PET-OMAD-S (machine-learned potential) run on TiMoN2 in P-6m2, no. 187, (11-20) surface, 7.1-Å-thick slab finished: surface energy γ = 2.8 J m-2
SevenNet-l3i5 (machine-learned potential) run on TiNbC in P3m1, no. 156, (11-20) surface, 4.6-Å-thick slab finished: surface energy γ = 2.5 J m-2
PBEsol run on Ti4MoN5 in C2/m finished: formation energy = -1.6 eV/atom
LDA run on Pb2Ge5Si5 in P3m1, no. 156 finished: near-Fermi-level density of states (DOS, window half-width ≈ 0.4 eV) = 0.077 states/eV per atom
LDA run on Pd3P2S8 in P-3m1, no. 164, freestanding sheet, layer number N = 1 finished: electron affinity (EA) = 4.6 eV
r2SCAN run on TiAl4 in R-3m, no. 166, (11-20) surface, 7.3-Å-thick slab finished: surface energy γ = 1.3 J m-2
PBE run on HfSn2S5Se in P3m1, Sb substituting for Se, 1 in 4 (remark: doubtful) finished: total spin moment per cell = 0.151 Bohr magnetons, max. atomic spin moment ms = 0.024 Bohr magnetons
r2SCAN+SOC run on SrCu2Sb2 in P4/nmm, (110) surface, 6.8 Å film finished: E_vac − EF = 4.1 eV
MACE-MPA-0 (machine-learned potential) run on ZrSi2GeO8 in P2/m finished: bulk modulus B = 236 GPa
PBEsol run on Pb4Te3Se in Pm-3m, no. 221 finished: volume per atom = 32 Å3/atom
HSEsol run on Sb2S3 in R-3m, no. 166, freestanding sheet, 2L finished: computed band gap = 0.8 eV [experiment: bulk Sb2S3 (Pnma): band gap 1.62 eV]
r2SCAN run on Al2HfO5 in Cmcm, no. 63 finished: formation energy = -3.5 eV/atom
r2SCAN+rVV10 run on Pb3S2Se in Immm, (010) surface, 9.0 Å film finished: electron affinity (EA) = 3.5 eV
PET-OMAD-S+D3(BJ) (machine-learned potential) run on As2S3 in P-1, sheet, 1 layer finished: energy of cleavage = 0.5 J m-2
PBE run on Co2Cr3FeO8 in R-3m, no. 166 (remark: not the ground state) finished: volume per atom = 10 Å3/atom
PBEsol run on Ni2AuInBi in P3m1, no. 156 finished: lowest optical phonon frequency at Γ (imaginary shown as negative) = 77.91 cm-1